First-principles data

According to HSE, the complex formed by an O interstitial and a Si-for-In substitution (O$_\text{i}$–Si$_\text{In}$) in c-In$_2$O$_3$ has a binding energy (positive if they attract) (Si_In(+1) + O_i(+2) → Si_In–O_i(+3)) of 0.25 eV, a binding energy (positive if they attract) (Si_In(+1) + O_i(+1) → Si_In–O_i(+2)) of 0.57 eV, a binding energy (positive if they attract) (Si_In(+1) + O_i(0) → Si_In–O_i(+1)) of 0.94 eV and a binding energy (positive if they attract) (Si_In(+1) + O_i(-2) → Si_In–O_i(-1)) of 1.42 eV. According to r²SCAN, the complex formed by a substitutional Sn atom and a substitutional As atom (SnC–AsC) in cubic diamond (C) (remark: As_C–Sn_C(+1) may not be converged) has a binding energy (positive if they attract) (As_C(+1) + Sn_C(0) → As_C–Sn_C(+1)) of -2.92 eV. According to HSE, the complex formed by a F-for-O substitution and a F-for-O substitution (FO–FO) in α-Al$_2$O$_3$ has a binding energy (positive if they attract) (Fermi level at the valence band's top) of -0.40 eV, a binding energy (positive if they attract) (Fermi level at mid-gap) of -0.40 eV, a binding energy (positive if they attract) (Fermi level at the conduction band's bottom) of 1.00 eV and a binding energy (positive if they attract) (between neutral defects) of 2.49 eV. At the HSE level, the complex formed by a Cu interstitial and a Hf-for-Si substitution (Cu$_\text{i}$–Hf$_\text{Si}$) in low quartz (O$_2$Si) (remark: the host may rearrange around Hf_Si–Cu_i(-1); the host may rearrange around Cu_i(-1)) shows a binding energy (positive if they attract) (Hf_Si(0) + Cu_i(-1) → Hf_Si–Cu_i(-1)) of 1.00 eV. According to r²SCAN, O on N's site next to a vacancy of B in BN (space group F-43m) has a binding energy (positive if they attract) (O_N(+1) + v_B(0) → O_N–v_B(+1)) of 1.19 eV, a binding energy (positive if they attract) (O_N(+1) + v_B(-1) → O_N–v_B(0)) of 2.77 eV and a binding energy (positive if they attract) (O_N(+1) + v_B(-2) → O_N–v_B(-1)) of 3.44 eV. At the HSE level, the complex formed by P on the In site and an O-for-P substitution (PIn–OP) in zinc-blende InP (space group #216) shows a binding energy (positive if they attract) (Fermi level at the valence band's top) of 0.39 eV, a binding energy (positive if they attract) (Fermi level at mid-gap) of 1.32 eV, a binding energy (positive if they attract) (Fermi level at the conduction band's bottom) of 1.84 eV and a binding energy (positive if they attract) (between neutral defects) of 1.84 eV. According to HSE, F on S's site next to a vacancy of Mo in 2H-MoS2 (space group P63/mmc) has a binding energy (positive if they attract) (Fermi level at the valence band's top) of 1.95 eV, a binding energy (positive if they attract) (Fermi level at mid-gap) of 2.37 eV and a binding energy (positive if they attract) (between neutral defects) of 2.51 eV. According to r²SCAN, the complex formed by a Zr-for-Ga substitution and a Zr-for-Ga substitution (ZrGa–ZrGa) in monoclinic Ga$_2$O$_3$ has a binding energy (positive if they attract) (Zr_Ga(+1) + Zr_Ga(+1) → Zr_Ga–Zr_Ga(+2)) of -0.24 eV. According to r²SCAN, the complex formed by a Mg-for-Zn substitution and a F-for-O substitution (MgZn–FO) in GaInO$_4$Zn (space group #10) (chemically ordered alloy) has a binding energy (positive if they attract) (F_O(+1) + Mg_Zn(0) → F_O–Mg_Zn(+1)) of 0.07 eV. At the HSE level, the complex formed by a H interstitial and a vacant O site (H$_\text{i}$–Va$_\text{O}$) in cubic O$_3$Sc$_2$ (space group #206) shows a binding energy (positive if they attract) (Fermi level at the host's own trapped hole's level) of -0.35 eV and a binding energy (positive if they attract) (Fermi level at the conduction band's bottom) of 0.01 eV. At the HSE level, the complex formed by a H interstitial and a Sb-for-Si substitution (H$_\text{i}$–Sb$_\text{Si}$) in zinc-blende Si$_{0.5}$Ge$_{0.5}$ (chemically ordered alloy) (remark: Sb_Si–H_i(0) can rearrange into a lower defect; Sb_Si–H_i can rearrange into a lower defect) shows a binding energy (positive if they attract) (Fermi level at mid-gap) of 0.44 eV, a binding energy (positive if they attract) (Fermi level at the conduction band's bottom) of 0.44 eV and a binding energy (positive if they attract) (between neutral defects) of 1.35 eV. According to HSE, La on Hf's site next to Mg on Hf's site in monoclinic HfO2 (space group P21/c) (remark: the host may rearrange around La_Hf–Mg_Hf(+2); the host may rearrange around La_Hf(+2); the host may rearrange around Mg_Hf(+2)) has a binding energy (positive if they attract) (Fermi level at the host's own trapped hole's level) of 0.38 eV. At the PBE0 level, the complex formed by a Ca-for-Al substitution and a C-for-N substitution (CaAl–CN) in wurtzite AlN (space group #186) shows a binding energy (positive if they attract) (C_N(0) + Ca_Al(0) → C_N–Ca_Al(0)) of 1.05 eV, a binding energy (positive if they attract) (C_N(0) + Ca_Al(-1) → C_N–Ca_Al(-1)) of 0.72 eV and a binding energy (positive if they attract) (C_N(-1) + Ca_Al(-1) → C_N–Ca_Al(-2)) of -0.89 eV. At the HSE level, a vacancy of Ge next to a vacancy of O in α-quartz GeO2 (space group P3121) (remark: v_Ge–v_O can rearrange into a lower defect; v_Ge can rearrange into a lower defect) shows a binding energy (positive if they attract) (Fermi level at the host's own trapped hole's level) of 0.89 eV. At the r²SCAN level, the complex formed by a substitutional Te atom and a substitutional Ge atom (TeSi–GeSi) in diamond cubic Si (space group #227) shows a binding energy (positive if they attract) (Ge_Si(0) + Te_Si(+2) → Ge_Si–Te_Si(+2)) of 0.06 eV, a binding energy (positive if they attract) (Ge_Si(0) + Te_Si(+1) → Ge_Si–Te_Si(+1)) of 0.04 eV and a binding energy (positive if they attract) (Ge_Si(0) + Te_Si(0) → Ge_Si–Te_Si(0)) of 0.04 eV. According to HSE, the complex formed by a S-for-As substitution and a N-for-As substitution (SAs–NAs) in ZB AsGa has a binding energy (positive if they attract) (Fermi level at the valence band's top) of 0.00 eV, a binding energy (positive if they attract) (Fermi level at mid-gap) of 0.00 eV and a binding energy (positive if they attract) (between neutral defects) of 0.00 eV.